1. CuMnGaSe3 (space group Cm, no. 8): r2SCAN computed band gap 0.70 eV